DFT results

[GGA-PBE] WMoN2 (P3m1), biaxially strained by -2% in the (0001) plane: out-of-plane strain normal to (0001) = 1.203 %
[GGA-PBE] Li3As (P63/mmc), constrained to the Li3Sb lattice (remark: doubtful): low-frequency dielectric constant = 18.3
[non-SCC DFTB (tight binding)] c-BN, -2.4% uniaxial strain parallel to [110]: softest optical mode frequency at q = 0 (negative if unstable) = 858.0 cm^-1
[r²SCAN+rVV10] SnSSe, 2D sheet: ionization energy = 6.49 eV
[GGA-PBEsol] SbGaS3 (R3c), at p = 0.5 GPa (remark: doubtful): electron band mass = 0.88 m₀
[WC] Sb2SeTe2, 2D sheet, biaxial strain ε∥ = +1.6% (remark: doubtful): electron affinity (EA) = 4.41 eV
[GGA-PBEsol] Cs2Te3 (Cmc21): mean atomic volume = 42.3 Å³/atom
[PET-OMat-S (machine-learned potential)] RuCuBC (Amm2): softest optical mode frequency at q = 0 (negative if unstable) = 138.7 cm^-1
[DFT-LDA] SnMoS4 (P-6m2): mean atomic volume = 18.7 Å³/atom
[MACE-MPA-0 (machine-learned potential)] CoPtGe2 (P21) (remark: doubtful: it relaxed to a cell whose proportions differ from the given one's by over 8%; without LO-TO splitting): maximum zone-center phonon frequency (no LO-TO splitting) = 243 cm^-1
[GGA-PBEsol] GeSiN2O (P21): mean atomic volume = 12.9 Å³/atom
[PET-OMat-S+D3(BJ) (machine-learned potential)] In4Te2SeS (P3m1), -1% uniaxial strain along [11-20]: mean atomic volume = 31.4 Å³/atom